First-principles data

1. BiCu23GaAs6PS32 in Cm: r2SCANh total magnetic moment per atom 0.00 μ_B/atom
2. Pb2Sc7N6 in P63/mmc: r2SCAN+rVV10 (remark: the magnetic order is undecided) site magnetic moment (max.) 0.10 Bohr magnetons, magnetization 0.04 T, modulus of the electron spin polarization P(EF) 12 %
3. Ag8Al7TcF32 in P-1, No. 2: r²SCAN site magnetic moment (max.) 2.34 Bohr magnetons, magnetization 0.08 T
4. MgSiN2 in Pmc21: HSE06 with spin-orbit coupling where it matters, at 300 K density of states effective mass for electrons mde with the HSE06 hybrid functional 0.39 mₑ
5. CdZn2BeTe4 in I-42m, No. 121, substitutional antimony on the tellurium site: the study of a defect (r2SCAN+rVV10, along one configuration coordinate) room-temperature linewidth of the acceptor emission band 0.25 eV, defect electron-phonon coupling strength (Huang-Rhys S) 8.8
6. V4Mn2CoSi in R-3m, No. 166: r²SCAN average energy of a set of vacancies 1.90 eV
7. Li2Cd2S3 in R-3m, No. 166: r2SCAN+rVV10 calculated band gap 2.28 eV
8. NbNi (01-12) surface in R-3m, No. 166: r²SCAN surface energy per unit area 2.59 J/m^2